Simulation summary

Na4Ho3BiO8 in R-3m
functional: DFT (r2SCAN)
mean Bader charge (Na): 0.87 e
mean Bader charge (Ho): 2.11 e
mean Bader charge (Bi): 1.77 e
mean Bader charge (O): -1.45 e

Co2Ge3Se3 in R-3
functional: DFT (r2SCAN)
mean Bader charge (Co): 0.08 e
mean Bader charge (Ge): 0.49 e
mean Bader charge (Se): -0.54 e

Rb4CuHg3F12 in I4/mmm
functional: r2SCAN+U
mean Bader charge (Rb): 0.92 e
mean Bader charge (Cu): 1.43 e
mean Bader charge (Hg): 1.31 e
mean Bader charge (F): -0.75 e

Ca2P2Se6 in P2_1/c
functional: DFT (r2SCAN)
mean Bader charge (Ca): 1.54 e
mean Bader charge (P): 0.41 e
mean Bader charge (Se): -0.65 e

LaGdO3 in Pnma
functional: DFT (r2SCAN)
mean Bader charge (La): 2.10 e
mean Bader charge (Gd): 2.11 e
mean Bader charge (O): -1.40 e

Rb4PbGe3Br12 in Im-3m
functional: r2SCAN+rVV10
mean Bader charge (Rb): 0.89 e
mean Bader charge (Pb): 1.14 e
mean Bader charge (Ge): 1.01 e
mean Bader charge (Br): -0.64 e

Ce3As2N2 in C2/m
functional: DFT (r2SCAN)
mean Bader charge (Ce): 1.85 e
mean Bader charge (As): -1.30 e
mean Bader charge (N): -1.48 e

ScTiTe4 in P2/m
functional: r2SCAN+rVV10
mean Bader charge (Sc): 1.62 e
mean Bader charge (Ti): 1.50 e
mean Bader charge (Te): -0.78 e

ZrGaAl in P-6m2
functional: DFT (r2SCAN)
mean Bader charge (Zr): 1.30 e
mean Bader charge (Ga): -2.23 e
mean Bader charge (Al): 0.93 e

TiAuIn in P6_3/mmc
functional: DFT (r2SCAN)
mean Bader charge (Ti): 1.40 e
mean Bader charge (Au): -1.51 e
mean Bader charge (In): 0.11 e

ZrNi5P in P4/mmm
functional: DFT (r2SCAN)
mean Bader charge (Zr): 1.59 e
mean Bader charge (Ni): -0.24 e
mean Bader charge (P): -0.39 e

Sc2SbSe in Pmmn
functional: DFT (r2SCAN)
mean Bader charge (Sc): 1.55 e
mean Bader charge (Sb): -1.63 e
mean Bader charge (Se): -1.48 e